Q: What does hybrid DFT (HSE06) give for a Ta interstitial defect (Taᵢ) in cubic ordered Ga₀.₇₅Al₀.₂₅P (space group P-43m, #215) (an ordered alloy)?
A: The distance from the Ta atom to its nearest neighbour, Ga (charge +2) is 2.61 Å, the distance from the Ta atom to its nearest neighbour, Ga (charge +1) is 2.56 Å, the distance from the Ta atom to its nearest neighbour, Ga (charge 0) is 2.55 Å and the distance from the Ta atom to its nearest neighbour, Ga (charge -1) is 2.53 Å.